PBEsol on HSE06 geometries gives silicon substituting for gallium paired with the nitrogen self-interstitial (Si_Ga–N_i) in wurtzite gallium nitride [P63mc, hexagonal] (charge +1, spin 1/2, about Cs symmetry, nucleus: Ga with 4 N at 1.96 Å, 2.9 Å from the atom with the most spin) (remark: the isotropic part lacks core polarization) a ⁶⁹Ga isotropic hyperfine coupling of -6.98 MHz and an axial hyperfine coupling constant b of ⁶⁹Ga (with A∥ = a + 2b) of 0.91 MHz.